r²SCAN predicts that trigonal Ga$_{2}$InN$_{2}$As (space group P3m1, trigonal) (remark: without LO-TO splitting) has an ω$_{max}$(Γ) of 639 cm-1.
r2SCAN+D3(BJ) gives monoclinic InAl$_{2}$P$_{2}$Bi (space group Cm, monoclinic) (remark: doubtful: it includes the strain energy of another functional's geometry) an E$_{f}$ of -0.35 eV per atom.
PBEsol predicts that orthorhombic Al$_{3}$NP$_{2}$ (space group Imm2, orthorhombic) (at 15 GPa) has a volume of 14.7 A^3/atom.
r²SCAN predicts that BaPbLu4O8 (space group Amm2) (-1.5% biaxial strain in the (001) plane) (remark: without LO-TO splitting) has an ω$_{max}$(Γ) of 601 cm-1.
AM05 predicts that rhombohedral Ir$_{3}$CoW$_{2}$ (space group R$\bar{3}$m, rhombohedral) (constrained to the Nb$_{2}$CoIr$_{3}$ lattice) has a magnetic moment per atom of 0.24 Bohr magnetons per atom.
PET-MAD-S 1.6 (machine-learned potential) gives trigonal Ga$_{4}$B$_{2}$As$_{5}$Sb (space group P3m1, trigonal) a lowest zone-center optical phonon frequency (negative if imaginary) of 43.85 cm-1.
PBEsol gives orthorhombic Rb2TaNbO6 (space group No. 38) a volume of 13.2 A^3/atom.
r²SCAN gives Au4SnGe3As4 (space group P1) a volume of 22.6 A^3/atom.
N12-SX predicts that orthorhombic germania (space group C222$_{1}$, orthorhombic) has a calculated smallest direct gap of 5.617 eV. Experimentally, GeO2 (rutile, P42/mnm) has a band gap of 4.68 eV.
MACE-MPA-0 (machine-learned potential) predicts that tetragonal ZnCuY$_{2}$P$_{2}$O$_{2}$ (space group P$\bar{4}$m2, tetragonal) has a lowest zone-center optical phonon frequency (negative if imaginary) of 59.94 cm-1.
LDA predicts that rhombohedral IrLa (space group R$\bar{3}$m, rhombohedral) has a density of states within about 0.2 eV of the Fermi energy of 0.898 states/eV per atom.
r2SCAN+D3(BJ) gives SiSe2 (space group P21/c) a highest zone-center phonon frequency of the computed cell of 483.7 cm-1.
PBEsol predicts that BaSr3Ni4Si4 (space group I4mm) (at 4 GPa) has a density of states within about 0.4 eV of the Fermi energy of 0.695 states/eV per atom.
WC gives CsCl-type InLa (space group Pm$\bar{3}$m, cubic) a volume of 29.8 A^3/atom.
PET-OMAD-S (machine-learned potential) gives InGa4P2As3 (space group R3m) (at 3 GPa) a lowest zone-center optical phonon frequency (negative if imaginary) of 36.78 cm-1.
r²SCAN gives monoclinic Ba$_{5}$Te$_{3}$SSe (space group Cm, monoclinic) (shear strain of +5.4% between the [001] and [010] directions) (remark: without LO-TO splitting) an ω$_{max}$(Γ) of 183 cm-1.